Within r2SCAN meta-GGA, La$_{2}$AsTe in Pmmn, No. 59 is found to have a unit-cell edge length a of 4.439 Å, a lattice parameter b of 6.349 Å, a c of 9.084 Å, a ρ of 6.231 g/cm3, a nearest-neighbor distance averaged over all atoms of 3.068 Å and a mean nearest-neighbour (NN) distance of arsenic for a coordination number of 6 of 3.082 Å.

The (010) surface of AgMnO4 in P21/c (12.5 Å film) was studied in HSE06 hybrid DFT, where its EA equals 5.17 eV.